Simulation summary

1. CoAl (space group Pm-3m), on the lattice of RuAl: rev-vdW-DF2 net magnetic moment μ 0.0 μ_B/atom
2. RhPtCu2 (space group P4/mmm): DFT (r2SCAN) net magnetic moment μ 0.4 μ_B/atom